Calculated properties

Ca3N2 (C2/m) by r²SCAN -> computed E<sub>g</sub>^dir 0.80 eV [measured: Ca3N2 (α, anti-bixbyite, Ia-3): band gap = 1.55 eV]
CoGeS<sub>4</sub> (P2/m) by r2SCAN+rVV10 -> computed E<sub>g</sub>^dir 0.31 eV
CrNbO<sub>5</sub> (chromium niobium oxide) (P-1) by r2SCAN+U+rVV10 -> computed E<sub>g</sub>^dir 0.21 eV
SrY2BiSe6 (P21/c) by r²SCAN -> computed E<sub>g</sub>^dir 1.62 eV
MgWO<sub>3</sub> (magnesium tungsten oxide) (P-1) by r²SCAN -> computed E<sub>g</sub>^dir 0.67 eV
tetragonal BaTiO<sub>3</sub> (P4mm) by r2SCANh -> computed E<sub>g</sub>^dir 3.56 eV, computed fundamental gap including spin–orbit effects 3.08 eV, volumetric mass density 6.00 g/cm^3, ΔE vs. competing phases -38 meV atom⁻¹ [measured: smallest direct gap = 3.13 eV (tetragonal, single crystal, 298 K, from k^2 extrapolation, optical absorption edge), band gap = 3.3 eV (tetragonal), density = 6.017 g/cm³ (theoretical (fully dense) density)]
PdO<sub>2</sub> (palladium oxide) (P-3m1) by HSE06 -> computed E<sub>g</sub>^dir 2.88 eV
CuAlSnF<sub>7</sub> (copper aluminum tin fluoride) (P1) by r2SCAN+rVV10 -> computed E<sub>g</sub>^dir 1.70 eV
Li4Mn4CN2S (Pnc2) by HSE06 -> computed E<sub>g</sub>^dir 0.32 eV
Fe<sub>2</sub>AlVO<sub>6</sub> (iron aluminum vanadium oxide) (R3) by HSE06 -> computed E<sub>g</sub>^dir 1.97 eV, volumetric mass density 4.90 g/cm^3, ΔE vs. competing phases 30 meV atom⁻¹
Na3Mn2P3 (Imma) by r²SCAN -> computed E<sub>g</sub>^dir 0.66 eV
Mg<sub>3</sub>VO<sub>4</sub> (magnesium vanadium oxide) (R-3m) by HSE06 -> computed E<sub>g</sub>^dir 3.45 eV